Task: estimate the DFT-r2SCAN result for La1 Ni1 Zn11 in C2/m, No. 12.
Answer: shear elastic modulus 45 GPa and E 117 GPa

Q: What does HSE06+D3 give for In1 S3 Sc1 in Cmc2_1, No. 36?
A: The calculated smallest direct gap is 2.75 eV, the calculated band gap with SOC is 2.60 eV, the density ρ is 3.80 g/cc and the energy relative to competing phases is 50 meV per atom.

Q: What does DFT-r2SCAN give for Au3 Bi4 La3 in I-43d, No. 220?
A: The largest eigenvalue of κ_lat (r2SCAN, phonon BTE, T = 300 K) is 1.32 W/mK.

Task: estimate the r²SCAN+rVV10 result for Bi2 Se3 in C2/m, No. 12.
Answer: formation energy -0.4 eV per atom
As measured, Bi2 Se3 (R-3m) has a formation enthalpy of -145.5 kJ/mol (298.15 K, selected average of experimental determinations).

Task: estimate the DFT-r2SCAN result for Ca1 O5 Sr4 in I4/m, No. 87.
Answer: density ρ 4.74 g/cc, energy relative to competing phases 20 meV per atom and cohesive energy per atom 5.34 eV per atom

Task: estimate the DFT-r2SCAN result for Ag1 B1 S2 in I-42d, No. 122.
Answer: density ρ 4.70 g/cc, energy relative to competing phases 44 meV per atom and cohesive energy per atom 4.07 eV per atom

Q: What does DFT-r2SCAN give for the (211) surface of FePd8 in I4/mmm?
A: The work function Φ is 4.7 eV.

Q: What does AMSET, without screening, in r²SCAN with spin-orbit coupling give for B1 La1 O3 in Pnma, No. 62 (temperature: 600, carriers: electrons, doping: 19)?
A: The μe (AMSET, 600 K) is 0.0 cm2/V·s, the AMSET thermopower at n = 10¹⁹ cm⁻³ and T = 600 K is -655 μV/K and the AMSET-calculated power factor (PF) at 600 K, maximised over electron concentration is 0.3 μW/(cm K²).